Calculated properties

Hf2SnSSe5 [P3m1, no. 156], -1% (0001) biaxial strain by rev-vdW-DF2 (remark: doubtful: the gap is so narrow that the bands may be inverted) -> hole mass (harmonic mean over directions) 0.268 m_e